Simulation summary

With DFT (r2SCAN), we obtain for orthorhombic FeMn₂Sb₂ (space group Ibam, #72) a mean atomic volume of 20 Å^3/atom.
Calculations on In2SiTe5 (space group Imm2) with DFT (r2SCAN) yield a mean atomic volume of 35 Å^3/atom.